Computed values

amorphous As24Ge13S63 by HSE06 (remark: a learned potential made the glass) => theoretical Eg (without band tails) 3.01 eV
a-Ga₁₅Ge₂₀As₂₅S₄₀ by HSE06 (remark: a learned potential made the glass) => theoretical Eg (without band tails) 2.14 eV
a-Ge₃₄S₆₆ by HSE06 (remark: a learned potential made the glass) => theoretical Eg (without band tails) 2.89 eV
a-Ge₂₇Te₅₉.₉Se₁₃.₁ by HSE06 (remark: a learned potential made the glass) => theoretical Eg (without band tails) 1.32 eV
a-Ge₁₃.₅Si₂₀S₆₆.₅ by HSE06 (remark: a learned potential made the glass) => theoretical Eg (without band tails) 3.32 eV
amorphous Ge21Se59.2Te19.8 by r2SCAN+D3 (remark: a learned potential made the glass) => theoretical Eg (without band tails) 1.52 eV
a-Ge₁₈.₅Si₁₅Se₆₆.₅ by HSE06 (remark: a learned potential made the glass) => theoretical Eg (without band tails) 2.56 eV
a-Ga₁₂Ge₃₃As₁₅S₄₀ by HSE06 (remark: a learned potential made the glass) => theoretical Eg (without band tails) 1.90 eV
a-Ge₃₆Si₁₉S₄₅ by HSE06 (remark: a learned potential made the glass) => theoretical Eg (without band tails) 2.14 eV
a-As₂₇Sb₁₈S₅₅ by HSE06 (remark: a learned potential made the glass) => theoretical Eg (without band tails) 2.43 eV
a-Ge₁₆Te₈₄ by r2SCAN+D3 (remark: a learned potential made the glass) => theoretical Eg (without band tails) 0.86 eV
a-Ge₂₅Sb₂₄S₅₁ by r2SCAN+D3 (remark: a learned potential made the glass) => theoretical Eg (without band tails) 1.59 eV
amorphous As60S40 by HSE06 (remark: a learned potential made the glass) => theoretical Eg (without band tails) 2.21 eV
a-As₂₉Se₄₅.₄S₂₅.₆ by HSE06 (remark: a learned potential made the glass) => theoretical Eg (without band tails) 2.28 eV